Calculated properties

PBEsol gives GaAlSb2 in P-4m2 (remark: without LO-TO splitting) a top zone-centre optical mode of 325 cm^-1.

PBEsol0 gives RbN3 in P4/mmm (-1.5% biaxial strain in the (100) plane) a computed E_g of 5.66 eV.